Calculated properties

- cubic Cs2NaCrF6 (Fm-3m, cubic): HSEsol calculated E_gap 5.57 eV